PBEsol predicts that the (100) surface of BaZnO2 [Pnma] (14.9 Å film) has a surface energy per unit area of 0.99 J/m².

r²SCAN predicts that the (11-20) surface of MgYCuP2 [P3m1] (12.0 Å film) has a surface energy per unit area of 1.13 J/m².